crystal & symmetry & case & method & remark & result \\
\hline
wurtzite ZnS with Cd on 4.17% of the cation sites & - & stress-free, one quasi-random Zn46Cd2S48 cell & HSE06 & not checked against measurements & stiffened longitudinal acoustic velocity along c 5.86 km s⁻¹ \\
SnO2 & P42/mnm & rutile-type structure, in shear on (110) along [001], other stresses relaxed & r2SCAN & - & shortest Sn–O bond length at peak stress among bonds present in the unstrained crystal 1.95 Å; maximum Sn–O bond length at peak stress (bonds as defined in the unstrained crystal) 2.25 Å \\
CoCl$_2$(10-14) + 1 CoCl$_2$ unit & - & ligand transfer Cl* + H(Me2amd) → Me2amd* + HCl (Me2amd = N,N'-dimethylacetamidinate), which hands Me2amd to the added Co atom (originally bonded to 4 Cl), periodic surface cell, 1.49 nm² in area & HSE06-D3(BJ)//r2SCAN+rVV10 & not checked against measurements & pre-reaction adsorption energy, negative for a bound state -2.20 eV; reaction energy from the separated reactants to the separated products -0.30 eV; reaction energy before product desorption, relative to the separated reactants -0.89 eV; desorption energy of the volatile product 0.59 eV \\
Zr(C$_2$H$_4$)Cl$_3$(ads) → ZrCl$_3$(ads) + C$_2$H$_4$(ads) on Al-terminated ZrAl3-type ZrAl$_3$(110) & - & - & rev-vdW-DF2 & - & breaking Zr-C bond distance at the TS 3.80 Å; magnitude of the imaginary frequency at the transition state in the rigid-slab approximation 66 cm-1; net atomic Bader charges summed over the adsorbate in the transition state -2.16 e; ΔE$_{ZPE}$‡ for the forward reaction -0.03 eV \\
proton-transfer transition state of the gas-phase ligand exchange Ti(CH$_3$)Cl$_3$ + HN(CH$_3$)$_2$ → Ti(N(CH$_3$)$_2$)(CH$_3$)Cl$_2$ + HCl & - & singlet PES & ωB97X-D3(BJ) & - & forming H–Cl bond length 1.44 Å; MBO(H···Cl) for the bond being formed 0.70 \\
hydroxyl-terminated monoclinic HfO$_2$(-111) (2.3 terminal + 2.3 bridging OH per nm²) & - & ordered monolayer of the aminosilane C10H17NSi (O-H* + R-SiMe2(NMe2) → O-SiMe2R* + HNMe2, R = phenyl), packing density 2.29 molecules/nm², 1 per supercell & r2SCAN+rVV10 on rev-vdW-DF2 geometries & this kind of calculation missed its lab check; such changes were mostly too negative & work function change upon coating (vacuum level shift, no band bending) -0.16 eV \\
Be substituting for Nb in amorphous NbN & - & arithmetic mean over sites & PBEsol on r2SCAN geometries & not checked against measurements; a learned potential made the glass & energy of substitution with Be and Nb chemical potentials taken from the bulk elements 1.48 eV \\
bare (100) face of MgO & - & C atom (in C4F5; bonded to 2 F and C) of reacted hexafluorobutadiene (split into C4F5 (on Mg and O) and F (on Mg)), θ = 0.71 nm⁻² & r2SCAN on r2SCAN+rVV10 geometries & other products may be lower & ground-state QTAIM charge of C 1.07 e \\
a single Pt adatom on Cu(111) under 1.5% of biaxial tension & - & - & r2SCAN+rVV10 & this method missed its lab check on metal adatoms & energy change on adsorbing an isolated atom on the surface (negative if bound) -4.757 eV \\
elementary step Si$_3$H$_8$* → SiH$_3$SiH$_2$* + SiH$_3$* on Ru/Si-terminated RuSi(110) in the CsCl structure, precovered with 14.4 Si nm⁻² & - & slab area 0.97 × 10⁻¹⁴ cm² per cell & harmonic transition-state theory on RPBE//rev-vdW-DF2 & the reactant is unbound in this method, so this means little & log10 k$_{fwd}$ (s⁻¹) at 200 °C -2.1; log10 k$_{fwd}$ (s⁻¹) at 300 °C 0.4; log10 k$_{fwd}$ (s⁻¹) at 400 °C 2.1 \\
the reaction SiH2I2* → SiH2I* + I* on Co/Si-terminated CoSi(100) precovered with 1.3 iPr-amd per nm² & - & 1.56 nm² cell, iPr-amd: N,N'-diisopropylacetamidinate & harmonic transition-state theory on rev-vdW-DF2 & this method missed its lab check on clean surfaces' barriers & log10 k$_{fwd}$ (s⁻¹) at 200 °C 6.5; log10 k$_{fwd}$ (s⁻¹) at 300 °C 7.6; log10 k$_{fwd}$ (s⁻¹) at 400 °C 8.4; log10 of the reverse reaction rate per site in s⁻¹ at unit coverages and 300 °C -1.9; common logarithm of the reaction probability per surface collision from the gas phase at 300 °C, layer blocking not included 0.0 \\
β-phase Si$_3$N$_4$ (0001) surface with areal densities of 6.0 NH$_2$/nm² and 6.0 NH/nm² & - & band of the symmetric Hf-N stretch of NH2 bonded to Hf (one mode per cell) at the reacting site after the step N-Hf(NH2)(NEtMe)2* + NH3 → N-Hf(NH2)2(NEtMe)* + HNEtMe (earlier: Hf(NEtMe)4 binds at N-H and loses NEtMe as HNEtMe, then NH3 replaces the grafted group's NEtMe with NH2, releasing HNEtMe), computational cell 1.5 nm² in area & rev-vdW-DF2 & not checked against measurements; the product may have lower forms; less sure, as it couples to atoms that were held & IR intensity per cell with the field normal to the surface 11 km/mol \\